PBE gives the (11$\bar{2}$0) surface plane of TaWTiC$_3$ (P3m1) (9.2 Å thin film) an average DOS within approximately ±0.2 eV of the Fermi level of 0.373 states/eV per atom. PBE gives the (10-10) surface of alpha-Ti (P63/mmc) (5.1 Å film) an average DOS within approximately ±0.2 eV of the Fermi level of 2.110 states/eV per atom. vdW-DF2 predicts that a sheet of B$_2$CTe (P3m1) (2-layer-thick film) (remark: doubtful: differences from other cells or methods may come from unequal k-meshes, smearings or other settings) has an average DOS within approximately ±0.2 eV of the Fermi level of 0.241 states/eV per atom. PBE predicts that the (010) surface plane of Mo$_2$WTa$_2$ (Cm) (9.1 Å thin film) has an average DOS within approximately ±0.2 eV of the Fermi level of 0.870 states/eV per atom. LDA predicts that the (0001) surface plane of hexagonal diamond Sn (11.3 Å slab, dangling bonds saturated with H) (remark: doubtful) has an average DOS within approximately ±0.2 eV of the Fermi level of 0.023 states/eV per atom. PBEsol gives hexagonal NbSi$_2$ an average DOS within approximately ±0.2 eV of the Fermi level of 0.369 states/eV per atom. PBEsol+D3(BJ) gives the (100) surface of CaBe2Ge2 (P4/nmm) (8.1 Å film) an average DOS within approximately ±0.2 eV of the Fermi level of 0.258 states/eV per atom. PBE gives the (0001) surface of rhombohedral Sb (R-3m) (11.1 Å film) (remark: doubtful) an average DOS within approximately ±0.2 eV of the Fermi level of 0.080 states/eV per atom. WC gives the (100) surface of Ag3Al (I4/mmm) (8.0 Å film) (remark: doubtful: the k-mesh, or the interpolation on it, may be too coarse) an average DOS within approximately ±0.2 eV of the Fermi level of 0.384 states/eV per atom. LDA gives NiPdGeSi (Pmc2$_1$) an average DOS within approximately ±0.2 eV of the Fermi level of 0.246 states/eV per atom. PBE predicts that a (111) film of Au (thickness t ≈ 12 Å) has an average DOS within approximately ±0.2 eV of the Fermi level of 0.308 states/eV per atom. PBEsol gives the (110) surface of TaNbP2 (Pmm2) (3.5 Å film) an average DOS within approximately ±0.2 eV of the Fermi level of 0.834 states/eV per atom. PBEsol gives the (10$\bar{1}$0) surface plane of AlZr$_2$N MAX phase (5.6 Å thin film) an average DOS within approximately ±0.2 eV of the Fermi level of 0.756 states/eV per atom. SCC-DFTB (tight binding) gives the (001) surface plane of beta-tin Si (I4$_1$/amd) (4.6 Å thin film) (remark: doubtful) an average DOS within approximately ±0.2 eV of the Fermi level of 0.353 states/eV per atom. PBEsol predicts that the (10$\bar{1}$0) surface plane of AgNi (R$\bar{3}$m) (3.9 Å thin film) (remark: doubtful) has an average DOS within approximately ±0.2 eV of the Fermi level of 1.513 states/eV per atom. r2SCAN+D3(BJ) predicts that a sheet of Sn$_3$TaSe$_8$ (C2/m) (2-layer-thick film) (remark: doubtful) has an average DOS within approximately ±0.2 eV of the Fermi level of 0.230 states/eV per atom. PBEsol predicts that the (010) surface plane of Co$_2$Pd$_3$CrO$_6$ (C2/m) (12.8 Å thin film) has an average DOS within approximately ±0.2 eV of the Fermi level of 0.457 states/eV per atom, a DOS spin polarization near E$_F$ of 7.05 % and a max. atomic spin moment m$_s$ of 2.156 Bohr magnetons. RPBE gives the (010) surface of HfWO4 (Cmmm) (10.5 Å film) an average DOS within approximately ±0.2 eV of the Fermi level of 0.720 states/eV per atom. rVV10 predicts that a sheet of HfZrSe2Te2 (P2/m) (1 layer) has an average DOS within approximately ±0.2 eV of the Fermi level of 0.149 states/eV per atom. PBE gives the (010) surface of ZrTi5N6 (C2/m) (4.6 Å film) an average DOS within approximately ±0.2 eV of the Fermi level of 0.495 states/eV per atom. LDA predicts that a (001) film of NiSi (≈11 Å thick, Si → Al substitution at the outermost Si sites) has an average DOS within approximately ±0.2 eV of the Fermi level of 0.340 states/eV per atom. LDA gives the (110) surface plane of AlCo$_2$Ti (P4/mmm) (8.3 Å thin film) an average DOS within approximately ±0.2 eV of the Fermi level of 0.465 states/eV per atom. vdW-DF2 gives the (010) surface plane of MoWO$_5$ (Amm2) (7.5 Å thin film) (remark: doubtful) an average DOS within approximately ±0.2 eV of the Fermi level of 0.333 states/eV per atom. WC gives the (110) surface of Mg2CeLa (Fm-3m) (5.4 Å film) an average DOS within approximately ±0.2 eV of the Fermi level of 2.711 states/eV per atom, a DOS spin polarization near E$_F$ of 46.01 % and a max. atomic spin moment m$_s$ of 0.814 Bohr magnetons. PBE predicts that the (010) surface plane of Al$_3$Ag (C2/m) (8.9 Å thin film) has an average DOS within approximately ±0.2 eV of the Fermi level of 0.350 states/eV per atom. LDA gives the (110) surface plane of L10 PtNi (9.6 Å thin film) an average DOS within approximately ±0.2 eV of the Fermi level of 1.700 states/eV per atom, a DOS spin polarization near E$_F$ of -55.29 % and a max. atomic spin moment m$_s$ of 0.829 Bohr magnetons. LDA gives NiFeB$_2$ (P2$_1$/m) an average DOS within approximately ±0.2 eV of the Fermi level of 0.399 states/eV per atom. LDA gives the (001) surface of rock-salt ScN (Fm-3m) (11.2 Å film) an average DOS within approximately ±0.2 eV of the Fermi level of 0.017 states/eV per atom. PBE gives the (111) surface plane of Mn (Fm$\bar{3}$m) (14.2 Å thin film) (remark: doubtful) an average DOS within approximately ±0.2 eV of the Fermi level of 1.306 states/eV per atom. LDA predicts that the (11$\bar{2}$0) surface plane of WZrC$_2$ (P$\bar{6}$m2) (9.3 Å thin film) has an average DOS within approximately ±0.2 eV of the Fermi level of 0.548 states/eV per atom. PBEsol predicts that CdI2-type RhTe$_2$ has an average DOS within approximately ±0.2 eV of the Fermi level of 0.532 states/eV per atom and an average Fermi velocity of 6.531 10⁵ m/s. PBE gives a (100) film of VMnO$_4$ (~10 Å thick ({110} of the parent tetragonal lattice), outermost O replaced by S) an average DOS within approximately ±0.2 eV of the Fermi level of 0.270 states/eV per atom, a DOS spin polarization near E$_F$ of 64.16 % and a max. atomic spin moment m$_s$ of 3.577 Bohr magnetons.